Simulation summary

orthorhombic ordered MoSe0.5Te1.5 (Pmm2, orthorhombic) by rev-vdW-DF2 -> cell parameter a 3.476 Å, lattice constant b 13.87 Å, c-axis length 6.016 Å
orthorhombic ordered Hf0.75Zr0.25O2 (Pmm2, orthorhombic), H_i^{×} center, vs. pure elements, 24 atoms/cell by SevenNet-l3i5 (machine-learned potential) -> defect formation enthalpy ΔHf 1.96 eV
ordered GeS0.5Se0.5, V_Ge^{×} center (5-fold site) in a sheet, vs. pure elements, 36 atoms/cell by DFT (LDA) -> defect formation enthalpy ΔHf 1.07 eV
CoAl (R-3m) by DFT-PBEsol -> average DOS within approximately ±0.4 eV of the Fermi level 0.922 states/eV per atom, spin polarisation near the Fermi level -26.09 %, max. atomic spin moment ms 0.602 Bohr magnetons
NaLiY2O4 (P21), neutral Na-on-Y antisite (site 2 of 2), 32-atom cell by DFT-PBEsol -> avg. 1NN radial relaxation around the defect (+ outward, − inward) 0.113 Å, maximum change in position of a host atom 0.432 Å
monoclinic HfAl3 (C2/m, monoclinic), Mo_Hf center, site fraction 1/8 by revPBE -> average DOS within approximately ±0.4 eV of the Fermi level 0.328 states/eV per atom
rutile-type IrO2(100) surface, 9.0 Å thick film by DFT-PBE (remark: doubtful: it includes the strain energy of another functional's geometry) -> surface energy γ 2.06 J/m²
rhombohedral Y2CO(10-10) surface (R-3m, rhombohedral), 4.0 Å thick film by DFT-PBE -> work function 2.18 eV
thortveitite-type Sc2Si2O7 by HSEsol -> computed band gap Eg 6.52 eV
trigonal ordered Cd0.5Zn0.5Te(11-20) surface (P3m1, trigonal), 8.8 Å thick film by DFT (LDA) -> IP 5.48 eV
hexagonal LuYIr6B2C2 (P-6m2, hexagonal) by SevenNet-l3i5 (machine-learned potential) -> formation energy from the elements -0.29 eV atom⁻¹
orthorhombic ZrGeO4 (Cmmm, orthorhombic), Zr_Ge^{×} center, vs. pure elements, 24 atoms/cell by DFT-PBEsol -> defect formation enthalpy ΔHf -5.11 eV
monoclinic Ni2Cu5(100) surface (C2/m, monoclinic), 8.2 Å thick film by vdW-DF-C09 -> computed band gap Eg 0.00 eV
orthorhombic ordered Ta0.25Nb0.75S2(100) surface (Cmmm, orthorhombic), 12.7 Å thick film by WC (remark: doubtful: it includes the strain energy of another functional's geometry) -> surface energy γ 0.50 J/m²
monoclinic MgTiO3(100) surface (C2/m, monoclinic), 12.7 Å thick film by PBE+U (remark: doubtful: it includes the strain energy of another functional's geometry) -> surface energy γ 0.34 J/m²
Zn2HgSeTe2 (P3m1), neutral Cu interstitial, 24-atom cell, from the pure elements by PBE+D3 (remark: doubtful: it includes the strain energy of another functional's geometry) -> defect formation enthalpy ΔHf 2.06 eV